| Formula | Space group | Case | Method | Remark | Result |
|---|---|---|---|---|---|
| RbNa<sub>2</sub>Au<sub>3</sub>BiSb | R3m | - | SevenNet-l3i5+D3(BJ) (machine-learned potential) | - | G<sub>Hill</sub> 10.93 GPa; Young's modulus E in the Hill approximation 29.06 GPa; highest Gamma-point phonon wavenumber of the calculated cell 185.9 cm^-1; alloy formation enthalpy from the R-3m parent compounds RbNa<sub>2</sub>Au<sub>3</sub>Bi<sub>2</sub> and RbNa<sub>2</sub>Au<sub>3</sub>Sb<sub>2</sub> 0.186 meV atom⁻¹; VRH Poisson's ratio 0.329; isotropic aggregate V<sub>P</sub> 2.289 km s⁻¹ |
| GaAl<sub>7</sub>P<sub>7</sub>As | Cm | - | optB88-vdW | - | computed max. energy gap near E<sub>F</sub> 1.704 eV; computed highest occupied to lowest unoccupied eigenvalue gap 1.704 eV |
| Li₂UBr₆ | C2/m | (110) face, 11.3 Å film | HISS | doubtful: it includes the strain energy of another functional's geometry | E<sub>surf</sub> 0.0 J/m² |
| KInS | Cmcm | (001) slab, 12.0-Å-thick slab | HISS | - | electron affinity 2.7 eV |